DFT results

Task: estimate the ωB97X-D3(BJ) result for the activated complex in the gas-phase conversion of Al(CH3)3 and Si(NH2)(OSiH3)3 into Al(NHSi(OSiH3)3)(CH3)2 and CH4 (singlet path; second reactant: a molecular model of an amino group on oxide; surface modeled: silicon oxynitride).
Answer: absolute frequency of the imaginary mode 1485 1/cm, length of the extra aluminum-hydrogen bond connecting the two reaction partners 1.79 Å, bond order (Mayer) of the additional Al···H bonding interaction between the reactants 0.19 and Hirshfeld group charge Q of the atoms originating from the first reactant -0.01 e

Q: What does ωB97X-D3(BJ) give for the transition state of the gas-phase reaction HfCp2Cl2 + cyclo[CH2SiH2CH2SiH2] → Hf(CH2SiH2CH2SiH2Cl)Cp2Cl (singlet path; second reactant: a molecular model of a carbosilane ring of two Si; surface modeled: a low-k organosilicate) (remark: another of the model's groups binds in the highest saddle, which may lie too low)?
A: The absolute frequency of the imaginary mode is 249 1/cm, the length of the extra hafnium-hydrogen bond connecting the two reaction partners is 2.32 Å, the bond order (Mayer) of the additional Hf···H bonding interaction between the reactants is 0.15 and the Hirshfeld group charge Q of the atoms originating from the first reactant is 0.15 e.